DFT results

According to RPBE//rev-vdW-DF2, the transfer of one hydrogen atom from CH3OH* to the surface, leaving CH3O*, on Ru(10-15) initially covered with 1.8 Cp rings/nm² (surface cell area 1.69 nm²) (remark: any barrier to entering the layer is left out) has a transition-state level on the energy profile, with the gas-phase reactant as zero of 0.41 eV.

At the r²SCAN+rVV10//rev-vdW-DF2 level, N2H4* → NH2NH* + H* on Rh(111) precovered with 3.0 PF3/nm² (surface cell area 1.01 nm²) (remark: the same calculation in rev-vdW-DF2 missed its lab check on clean surfaces' barriers; any barrier to entering the layer is left out; the slab's lower magnetic state isn't used) shows a transition-state level on the energy profile, with the gas-phase reactant as zero of -1.01 eV.

At the rev-vdW-DF2 level, the splitting of surface-bound HCOOH into surface-bound HCOO and H on the molybdenum (110) surface already carrying 2.3 ethylcyclopentadienyl ligands per square nanometer (surface cell area 1.75 nm²) (remark: this method missed its lab check on clean surfaces' barriers; any barrier to entering the layer is left out) shows a transition-state level on the energy profile, with the gas-phase reactant as zero of -1.08 eV.

At the optB88-vdW//rev-vdW-DF2 level, HCHO* → HCO* + H* on Ir(111) precovered with 2.9 CH2CHCH2/nm² (surface cell area 1.03 nm²) (remark: the same calculation in rev-vdW-DF2 missed its lab check on clean surfaces' barriers; any barrier to entering the layer is left out; the saddle is mainly another motion than the bond's breaking) shows a transition-state level on the energy profile, with the gas-phase reactant as zero of -0.83 eV.